Calculated properties

r2SCAN run on ordered zinc blende In0.5Ga0.5As, nitrogen hopping between interstitial positions, charge state 0, unpaired electrons: 1 (remark: In r2SCAN, at the highest saddle, a mostly filled level lies 0.45 eV above the host's conduction edge, so with that method's gap the defect may not hold this charge there) finished: migration energy barrier Em within the (0 0 1) plane = 0.80 eV